compound	symmetry	case	theory	result
ThNi₂Si₂	No. 139	(112) facet, no spin	r²SCAN	WF 4.1 eV
SnSb₂Te₄	No. 166	-	r2SCAN+rVV10	E_surf for the lowest-energy termination of the most easily formed face 0.16 J/m2
RhPS	No. 198	-	HSE06	calculated minimum vertical gap between the valence and conduction bands 2.46 eV; calculated band gap in the presence of spin-orbit coupling 2.21 eV
Li₂MgSnS₄	No. 82	-	HSE06	magnetic moment per atom 0.0 μ_B/atom
Ti₄TaN₄	No. 87	-	r²SCAN	formation enthalpy -1.7 eV atom⁻¹
NiAsO₃	No. 1	Cuᵢ center	r²SCAN	volume change on inserting one Cu atom 13.7 Å^3; change in total magnetic moment of the cell on adding one Cu atom 0.20 μB
CuHg₂InSe₄	No. 31	-	r²SCAN	cell volume per atom 27 Å³ per atom
LiGaSi2O6	C2/c	-	r²SCAN	calculated band gap Eg 5.4 eV